Calculated properties

Calculations on the etch step (*O)3Si(OH) + HF(g) + H2O(g) → (*O)3SiF + H2O(g) + H2O(g) (HF replacing OH, with H2O as the proton's relay) on α-cristobalite SiO2(101) with 4.9 single silanols per nm² (1.63 nm² cell) with transition-state theory on rev-vdW-DF2//r²SCAN+rVV10 (remark: r2SCAN+rVV10 missed its lab check on barriers; a lower path may exist) yield a log10 of the surface reaction rate constant in s⁻¹ at 25 °C, from the adsorbed state of -7.6, a log10 of the surface reaction rate constant in s⁻¹ at 250 °C, from the adsorbed state of 1.8 and a log10 of the surface reaction rate constant in s⁻¹ at 600 °C, from the adsorbed state of 6.9.
Calculations on a self-supporting film (orientation (001), thickness 0.57 nm) of TaP (space group I4$_{1}$md) (4 atomic layers thick, inequivalent surfaces, Ta-terminated top covered by an ordered chlorine overlayer at 9 atoms nm⁻²) with PBEsol + non-self-consistent spin-orbit coupling on rescaled r²SCAN geometries yield a DOS(E$_{F}$) normalised by the number of atoms in the conductor of 0.644 states/(eV atom).
Calculations on an N vacancy near the interface of Si3N4 on the polar faces of GaN (2.2 Å into the amorphous Si3N4 from interface 2, the N face, (000-1), of GaN against Si3N4, at a site bonded to 3 Si) with DFT-HSE06 (remark: one site in one model; shallow levels aren't counted; a nearby site is lower; a lower state of another sort isn't counted; its rebonding leaves an atom further out short of a bond) yield an equilibrium trap charge state with the Fermi level at E$_{v}$ of GaN of 3 e and a lowest-energy charge state with the Fermi level at the GaN CBM of 1 e.
Calculations on Mg on Ti's site in tetragonal SrTiO3 (space group I4/mcm) (net spin 0 μB at charge 0 and 1 μB at charge -1, in a metastable form at charge -1) with DFT-HSE06 (remark: one charge is never the lowest (negative U); one vibration describes it poorly; depends on the cell's size; may include a distortion of the host itself; such values missed their lab check) yield an effective vibrational quantum ħΩ at charge 0 along the generalized coordinate Q between charge states 0 and -1 of 56 meV and an effective vibrational quantum ħΩ at charge -1 along the generalized coordinate Q between charge states 0 and -1 of 25 meV.
With DFT-HSE06, we obtain for a substitutional Pt impurity at the Ga site ($\mathrm{Pt_{Ga}}$) in β-Ga$_{2}$O$_{3}$ (space group C2/m) (charge 0, spin 1/2, on the Ga site with 6 O at a mean 2.00 Å, about C1 symmetry, nucleus: Ga with 6 O at 1.93 to 2.13 Å, 3.13 Å from the atom with the most spin) a nuclear quadrupole coupling constant (NQCC) of gallium-69 of 16.3 MHz, an EFG asymmetry parameter η of 0.46, an atomic spin population (Voronoi partitioning) of -0.001 electrons, a site-projected net spin of s character (PAW sphere) of -0.001 electrons and a spin-up minus spin-down p occupation in the atom's PAW sphere of -0.001 electrons.
With binary-encounter-Bethe (BEB) theory on G0W0 levels//ωB97X-D3(BJ), we obtain for gaseous IF7 (name: iodine heptafluoride) (remark: not checked against measurements) a ⟨σ$_{ion}$ v⟩ for Maxwellian electrons at kT_e = 2 eV of 1.7e-17 m³/s, a ⟨σ$_{ion}$ v⟩ for Maxwellian electrons at kT_e = 3 eV of 3.5e-16 m³/s, a ⟨σ$_{ion}$ v⟩ for Maxwellian electrons at kT_e = 5 eV of 4.7e-15 m³/s and a ⟨σ$_{ion}$ v⟩ for Maxwellian electrons at kT_e = 10 eV of 4.2e-14 m³/s.
Calculations on the reaction HCO* → CH* + O* on Al-terminated D023-ZrAl3(110) with r²SCAN+rVV10//rev-vdW-DF2 (remark: the same calculation in rev-vdW-DF2 missed its lab check) yield an intrinsic activation energy of the surface step, from the adsorbed reactant of 0.21 eV.
Calculations on the gas-phase ion-pair formation e⁻ + CoCp(chd) → CoCp⁻ + chd⁺ + e⁻ (chd: 1,3-cyclohexadiene) with B2GP-PLYP-D3(BJ)//ωB97X-D3(BJ) (remark: not checked against measurements; the double hybrid and the other functionals disagree; a structure keeps a stray imaginary mode) yield a 0 K thermochemical limit for the reaction of 10.74 eV.